Simulation summary

bare Ru(0001) versus methylated amorphous SiO2 (a model of SiOCH), with 2.8 Si-CH3 and 1.4 OH per nm², initial uptake of bis(cyclopentadienyl)ruthenium after the inhibitor acetic acid (100 Pa; a full layer wherever it stays), precursor at 10 Pa; transition-state theory on optB88-vdW//r2SCAN+rVV10 (no better than guessing on published processes) (remark: r2SCAN+rVV10 missed its lab check on sticking probabilities; first steps on ideal surfaces, not a film's selectivity; one patch of a glass that a learned potential made; the slab may have a lower form; this approach missed its lab check on selectivity; uptake on Ru(0001) may be too low); log10 of the uptake rate on Ru(0001) over that on SiOCH (150 °C) -46.2; log10 of the uptake rate on Ru(0001) over that on SiOCH (250 °C) -38.3; log10 of the uptake rate on Ru(0001) over that on SiOCH (350 °C) -32.7